Calculated properties

aluminum nitride (AlN), N–N complex (Nᵢ–Nᵢ), charge -1, spin 1/2, about C1 symmetry, nucleus: Al with 5 N at 1.90 to 2.00 Å, 1.91 Å from the atom with the most spin | PBEsol on HSE06 geometries (remark: the isotropic part lacks core polarization) | a_iso(²⁷Al) 16.1 MHz | ²⁷Al anisotropic hyperfine constant b (A∥ = a + 2b) 3.60 MHz